Relaxed structures from a DFT study of the reaction SiCl4* → SiCl3* + Cl* on Si-terminated PtSi(011) (axes b < a < c) precovered with 10.1 Pt per nm²

They can include metastable forms and reference structures, such as a clean host or a free molecule. Learned potentials proposed many of the starting structures, and made any amorphous part.

A slab (Pt64Si48), relaxed in rev-vdW-DF2 with the first 48 atoms held:
112
Lattice="13.2958 0 0 -5.9615 11.8844 0 0 0 27.5" pbc="T T F"
Si 6.135 1.099 6
Si 12.101 1.52 6
Si 1.321 4.07 6
Si 7.286 4.491 6
Si -3.494 7.041 6
Si 2.472 7.462 6
Si 4.988 10.012 6
Si -2.342 10.433 6
Pt 3.877 0.831 6.859
Pt 8.06 2.352 6.859
Pt -0.938 3.802 6.859
Pt 3.245 5.323 6.859
Pt 7.544 6.773 6.859
Pt -1.569 8.294 6.859
Pt 2.729 9.744 6.859
Pt 6.912 11.265 6.859
Pt 10.164 0.376 7.21
Pt 1.167 1.826 7.21
Pt 5.35 3.347 7.21
Pt 9.648 4.797 7.21
Pt 0.535 6.318 7.21
Pt 4.834 7.768 7.21
Pt -4.279 9.289 7.21
Pt 0.019 10.739 7.21
Si 7.906 0.108 8.069
Si 10.422 2.658 8.069
Si 3.091 3.079 8.069
Si 5.607 5.629 8.069
Si -1.723 6.051 8.069
Si 0.793 8.601 8.069
Si 6.758 9.022 8.069
Si -4.021 11.572 8.069
Si 4.608 0.151 9.099
Si 7.124 2.701 9.099
Si -0.206 3.122 9.099
Si 2.31 5.672 9.099
Si 8.275 6.093 9.099
Si -2.505 8.643 9.099
Si 3.461 9.065 9.099
Si 5.977 11.615 9.099
Pt 0.567 0.984 9.958
Pt 4.866 2.433 9.958
Pt 9.049 3.955 9.958
Pt 0.051 5.405 9.958
Pt 4.234 6.926 9.958
Pt 8.533 8.376 9.958
Pt -0.58 9.897 9.958
Pt 3.719 11.347 9.958
Pt 6.983 0.492 10.246
Pt 11.145 1.956 10.239
Pt 2.158 3.447 10.237
Pt 6.346 4.935 10.239
Pt -2.661 6.423 10.231
Pt 1.524 7.903 10.237
Pt 5.82 9.384 10.224
Pt -3.286 10.87 10.242
Si 2.916 1.274 11.112
Si -1.895 4.246 11.095
Si 6.583 7.221 11.133
Si 1.754 10.193 11.109
Si 8.889 1.698 11.247
Si 4.071 4.679 11.199
Si -0.762 7.653 11.2
Si 7.733 10.599 11.182
Si -0.425 1.215 12.321
Si 5.536 1.651 12.279
Si 0.769 4.618 12.26
Si 3.228 7.194 12.332
Si 9.162 7.576 12.299
Si -1.605 10.125 12.338
Si 4.338 10.582 12.281
Si 8.07 4.172 12.359
Pt 1.58 2.409 12.801
Pt 10.078 5.382 12.785
Pt 5.229 8.397 12.776
Pt 0.38 11.337 12.769
Pt 5.687 3.913 12.895
Pt 0.85 6.897 12.881
Pt -3.976 9.859 12.912
Pt 10.464 0.972 12.953
Pt 3.607 0.454 13.208
Pt -1.143 3.412 13.168
Pt 7.247 6.36 13.227
Pt 2.398 9.373 13.211
Pt 3.023 5.005 13.306
Pt -1.834 7.944 13.311
Pt 6.681 10.939 13.28
Pt 7.849 2.024 13.398
Pt 3.603 7.471 14.821
Pt 0.001 1.635 14.941
Si 4.583 3.495 14.913
Pt 8.494 4.464 14.87
Si -0.273 6.504 14.895
Pt -1.26 10.418 14.851
Si 9.239 0.571 15.021
Si 8.202 9.534 14.96
Si 10.749 4.045 15.053
Si 2.279 0.902 15.226
Si 5.883 6.725 15.277
Si 1.011 9.668 15.334
Pt 6.987 0.165 15.429
Pt 2.267 3.285 15.503
Pt 5.906 9.124 15.475
Pt 4.598 1.32 15.619
Pt -0.236 4.344 15.612
Pt -2.611 6.341 15.565
Pt 8.214 7.318 15.572
Pt 3.309 10.134 15.623
Pt 5.421 11.865 15.65
Pt 4.258 5.316 16.207
Pt -0.616 8.273 16.252
Pt -5.171 11.351 16.317
